Computed values

Compound  System  Method  Remark  Mean cation Bader charge in cation plane 1 [e]  Mean cation Bader charge in cation plane 2 [e]  Mean cation Bader charge in cation plane 3 [e]  Mean cation Bader charge in cation plane 4 [e]  Mean cation Bader charge in cation plane 5 [e]  Mean cation Bader charge in cation plane 6 [e]
TiC/Ga0.67Sc0.33N/TiC stack in short circuit ((0001)-oriented wurtzite film, Ti-terminated (111) electrodes)  8-cation-plane film, zigzag-chain ordered alloy, rock-salt TiC electrodes strained in-plane to match the film, single domain, plane 1 at the interface that P points away from  r2SCAN+rVV10  not checked against measurements; the electrode is strained by up to 6.3%; an interface reacted  1.08  1.66  1.70  1.70  1.70  1.68
orthorhombic (Pca2_1) HfO2(001) ferroelectric capacitor with Mo(110) electrodes at zero bias  8 cation planes thick, bcc Mo strained to fit the film, abrupt single-domain model, polarization counted from cubic fluorite, with 1 O added for each outermost cation at its top interface, polarized toward the top interface, planes counted from the interface that the polarization points away from  r2SCAN+rVV10  not checked against measurements  2.44  2.66  2.66  2.66  2.66  2.66
a shorted capacitor of polar (Pca21) Hf0.5Zr0.5O2 (001) between Mo(110) electrodes  8 cation planes thick, ordered alloy, bcc Mo strained to fit the film, abrupt single-domain model, polarization counted from cubic fluorite, polarized from bottom to top, with one added O atom in the top electrode, one per 79 Å², neutral cell, planes counted from the interface that the polarization points away from  r2SCAN+rVV10  not checked against measurements  2.45  2.67  2.67  2.67  2.67  2.67
orthorhombic (Pca2_1) ZrO2(001) ferroelectric capacitor with W(110) electrodes at zero bias  8 cation planes thick, bcc W strained to fit the film, abrupt single-domain model, polarization counted from cubic fluorite, with 1/2 O removed and 1/2 F added for each outermost cation at its top interface, polarized toward the top interface, planes counted from the interface that the polarization points away from  r2SCAN+rVV10  not checked against measurements  2.45  2.68  2.68  2.68  2.68  2.68
short-circuited Mo(110)/wurtzite Al0.67Sc0.33N(0001)/Mo(110) capacitor  8 cation planes thick, ordered alloy with zigzag chains of the rarer cation, bcc Mo strained to fit the film, abrupt single-domain model, with Pt in place of the metal of the electrode's first plane at its top interface, polarized toward the top interface, planes counted from the interface that the polarization points away from  r2SCAN+rVV10  not checked against measurements; an electrode reconstructed  2.18  2.23  2.23  2.22  2.22  2.22
Pt(001)/P4mm-BaTiO3(001)/Pt(001) junction in short circuit  film of 17 cation planes ending in BaO, fcc Pt taking the film's in-plane lattice, abrupt single-domain model, one complete Sr layer replacing the outermost cations at the top interface, top interface at the head of P, planes counted from the tail-end interface  r2SCAN+rVV10  not checked against measurements  1.50  2.27  1.56  2.29  1.56  2.29
Au(001) top electrode / P4mm PbTiO3(001) / SrO-terminated SrRuO3(001) bottom electrode stack under short-circuit conditions  17 cation planes, TiO2-terminated, cubic perovskite SrRuO3 and fcc Au electrodes strained to the film, abrupt single-domain model, P down, planes numbered from the top interface  r2SCAN+rVV10  not checked against measurements; the top electrode is strained by up to 5.7%  2.26  1.44  2.32  1.43  2.32  1.44
ferroelectric o-phase (Pca21) Hf0.5Zr0.5O2 (001) layer between two grounded Ti-terminated TiN (111) contacts  8 cation planes thick, ordered alloy, rock-salt TiN strained to fit the film, abrupt single-domain model, polarization counted from cubic fluorite, polarized from bottom to top, with one added O atom between cation planes 4 and 5 from the bottom, one per 79 Å², neutral cell, planes counted from the interface that the polarization points away from  r2SCAN+rVV10  not checked against measurements; the added atom left the layer that it was put in; the film became distorted at an interface  2.19  2.67  2.67  2.67  2.67  2.66
a shorted capacitor of wurtzite Al0.67Sc0.33N (0001) between Pt(111) electrodes  8 cation planes thick, ordered alloy with zigzag chains of the rarer cation, fcc Pt strained to fit the film, abrupt single-domain model, with Sc in place of all the outermost cations at its top interface, polarized toward the top interface, planes counted from the interface that the polarization points away from  r2SCAN+rVV10  not checked against measurements  2.23  2.22  2.22  2.23  2.23  2.22